Crystal	Space group	Method	Magnetic moment per atom [μ_B/atom]
Na4HgP2	R-3m	optB86b-vdW	0.00
Cs2Bi2Al2O7	P-3m1, no. 164	HSE06	0.00
PdAuAl4	I4_1/amd, no. 141	r2SCAN	0.00
LiPt2Cu	R-3m	r2SCAN	0.00